* monoclinic zirconia in P2$_{1}$/c, #14, Ge-Si pair (Ge$_{Zr}$–Si$_{Zr}$), charge +1, spin 1/2, about C1 symmetry, nucleus: Zr with 7 O at 2.04 to 2.27 Å, 2.25 Å from the atom with the most spin: HSE (remark: the isotropic part is numerically unsure by about 3 MHz; the isotropic part lacks core polarization) ⁹¹Zr hyperfine interaction tensor eigenvalue closest to zero 5.16 MHz, ⁹¹Zr principal hyperfine coupling constant of intermediate magnitude 5.57 MHz, zirconium-91 principal hyperfine coupling (largest in magnitude) 6.22 MHz
* zircon (ZrSiO$_{4}$), Al-vacancy pair (Al$_{Si}$–V$_{O}$), charge 0, spin 1/2, about Cs symmetry, nucleus: Zr with 7 O at 2.07 to 2.25 Å, 3.69 Å from the atom with the most spin: HSE (remark: the isotropic part is numerically unsure by about 3 MHz; the isotropic part lacks core polarization) ⁹¹Zr hyperfine interaction tensor eigenvalue closest to zero -26.7 MHz, ⁹¹Zr principal hyperfine coupling constant of intermediate magnitude -32.1 MHz, zirconium-91 principal hyperfine coupling (largest in magnitude) -58.6 MHz
* HfZrO4 in Pc, C on O's site next to Mg on Hf's site, polar orthorhombic phase, Hf and Zr in alternate (001) planes, charge +1, spin 1/2, on the O site with 2 Hf and 1 Zr at a mean 2.11 Å, about C1 symmetry, nucleus: Zr with 7 O at 2.10 to 2.30 Å, 2.98 Å from the atom with the most spin: HSE (remark: this charge is never the stable one; the isotropic part is numerically unsure by about 3 MHz; the isotropic part lacks core polarization) ⁹¹Zr hyperfine interaction tensor eigenvalue closest to zero -18.9 MHz, ⁹¹Zr principal hyperfine coupling constant of intermediate magnitude -19.6 MHz, zirconium-91 principal hyperfine coupling (largest in magnitude) -25.3 MHz
* wurtzite aluminum nitride in P6$_{3}$mc, #186, Ti-Zr pair (Ti$_{Al}$–Zr$_{Al}$), charge 0, spin 1, about Cs symmetry, nucleus: Zr with 5 N at 2.03 to 2.70 Å, part of the defect, 2.81 Å from the atom with the most spin: HSE (remark: hardly checked against measurements for such a metal; the ground state is unsure; much of the isotropic part may be the PAW potential's error; the isotropic part is numerically unsure by about 3 MHz; the orbital term is left out, and may be large; the isotropic part lacks core polarization) ⁹¹Zr hyperfine interaction tensor eigenvalue closest to zero 2.10 MHz, ⁹¹Zr principal hyperfine coupling constant of intermediate magnitude 16.4 MHz, zirconium-91 principal hyperfine coupling (largest in magnitude) 16.8 MHz
* C-type yttrium oxide, Al-Zr pair (Al$_{Y}$–Zr$_{Y}$), charge 0, spin 1/2, on the Y site with 6 O at a mean 2.28 Å and the Y site with 6 O at a mean 2.28 Å, about C1 symmetry, nucleus: Zr with 6 O at 2.01 to 2.23 Å, part of the defect, 6.01 Å from the atom with the most spin: HSE (remark: hardly checked against measurements for such a metal; the isotropic part is numerically unsure by about 3 MHz; the isotropic part lacks core polarization) ⁹¹Zr hyperfine interaction tensor eigenvalue closest to zero -0.18 MHz, ⁹¹Zr principal hyperfine coupling constant of intermediate magnitude -0.19 MHz, zirconium-91 principal hyperfine coupling (largest in magnitude) -0.27 MHz